First-principles data

r2SCAN + spin-orbit coupling predicts that free carriers (electrons) in monoclinic ZrGeF$_{6}$ (#13) (remark: The electrons are so heavy that they may hop rather than move in bands, which the calculation assumes) has a S (300 K, doping 1e+18 cm⁻³) of -732 μV/K, a S (300 K, doping 1e+19 cm⁻³) of -533 μV/K, a S (300 K, doping 1e+20 cm⁻³) of -337 μV/K and a S (300 K, doping 1e+21 cm⁻³) of -150 μV/K. HSE06 + spin-orbit coupling gives conduction electrons in triclinic BaAg2GeTe3S (P1, #1) a S (300 K, doping 1e+18 cm⁻³) of -378 μV/K, a S (300 K, doping 1e+19 cm⁻³) of -187 μV/K and a S (300 K, doping 1e+20 cm⁻³) of -55 μV/K. r2SCAN predicts that HfZrRh2Sb2 (R3m) has a static dielectric constant ε$_{0}$ of 21.1. r2SCAN gives orthorhombic NiNbP$_{2}$ (#62) an a-axis resistivity at 300 K of 31 μΩ-cm, a b-axis resistivity at 300 K of 40 μΩ-cm and an electrical resistivity along the c axis at 300 K of 52 μΩ-cm.